Calculated properties

DD-r²SCANH gives Sr2SnH8 (space group C2/m) (+2% biaxial strain in the (001) plane, other dimensions held) a calculated direct band gap of 4.362 eV.
MACE-MPA-0 (machine-learned potential) predicts that Eu$_{2}$NiCuAs$_{2}$ (space group P$\bar{6}$m2, no. 187) has an elastic constant C$_{44}$ of 31.57 GPa, a VRH Poisson's ratio of 0.262, a longitudinal acoustic velocity (polycrystalline average) of 3.902 km/s, a S-wave velocity of the polycrystalline material of 2.217 km/s and a Debye temperature (elastic) of 266.5 K.
DFT-r2SCAN gives V3Al2C2N3 (space group R3m) (-3% biaxial strain in the (10-10) plane, other dimensions held) a density of electronic states g(E) within roughly 0.2 eV on either side of the Fermi level of 0.347 states/eV per atom, a strain energy of 39.31 meV atom⁻¹ and a mean in-plane stress (negative in compression) of -25.64 GPa.
DFT-PBEsol gives cadmium tellurate (space group Pmn2$_{1}$, no. 31) a G$_{Hill}$ of 18.78 GPa, an E$_{Hill}$ of 49.61 GPa, a VRH Poisson's ratio of 0.321, a longitudinal acoustic velocity (polycrystalline average) of 3.524 km/s and a S-wave velocity of the polycrystalline material of 1.809 km/s.